Calculated properties

formula; space group; system; theory; remark; result
cubic B4PN3; P-43m, no. 215; -; DFT-PBE; -; "hole effective mass (harmonic mean over directions) 0.428 m₀; Hill shear modulus 261.2 GPa; isotropic Young's modulus in the Voigt–Reuss–Hill (VRH) scheme 596.6 GPa; elastic stiffness constant C11 566.2 GPa; elastic stiffness constant C12 133.4 GPa"
tetragonal ordered PbHf0.5Ti0.5O3; P4mm, no. 99; -; rSCAN; -; hole effective mass (harmonic mean over directions) 0.542 m₀
tetragonal LuTlTe2; I4/mcm, no. 140; -; AM05; doubtful; hole effective mass (harmonic mean over directions) 0.430 m₀
monoclinic GeZrO4; Pc, no. 7; on the lattice of HfZrO4; RPBE; doubtful; hole effective mass (harmonic mean over directions) 2.495 m₀